Computed values

η-carbide-type Ti4Ni2O, migration of the oxygen interstitial, path: the easiest | r2SCAN on a learned potential's paths | activation energy for migration: 1.95 eV
La3 O6 Y1 (R-3), migration of the oxygen interstitial, ion charge: -2, path: the easiest | r2SCAN on a learned potential's paths | activation energy for migration: 1.12 eV
LiTaO3 (R3c), Hf migration by the interstitial mechanism, rhombohedral, charge +4 | r²SCAN | migration energy for two-dimensional diffusion in the (0 0 1) plane: 4.51 eV | upper bound on the 3D migration barrier: 5.01 eV
Ga2O3, Br migration by the interstitial mechanism, β-phase, charge +1 | HSE06 (remark: this method missed its lab check) | ΔEm ([0 1 0] direction): 0.20 eV
Al4 C6 Zr3 (R-3m), migration of the aluminum interstitial, path: the easiest | r2SCAN on a learned potential's paths | activation energy for migration: 1.15 eV
As1 Ga1, migration of the helium interstitial, neutral | RPA+ on r2SCAN's orbitals | activation energy for 3D migration: 0.69 eV
hexagonal La2O3, migration of the calcium interstitial, +2 charge state | HSE06 (remark: this method missed its lab check) | barrier height for (0 0 1) in-plane migration: 1.34 eV
NaF, F migration by the vacancy mechanism, rock-salt, charge +1 | HSE06 | Em (shortest jump, 3.25 Å): 0.82 eV